Computed values

r2SCAN gives Bi3OsO7 (P2_1) a formation energy per atom of -1.25 eV atom⁻¹.
r2SCAN predicts that CaLa2SnO6 (R3) has a shortest Sn–O distance of 2.06 Å, a shortest Ca–O distance of 2.27 Å and a shortest La–O distance of 2.35 Å.